First-principles data

KNaCrF5 (space group Cmcm) by PBE+U → average volume per atom 15 Å^3/atom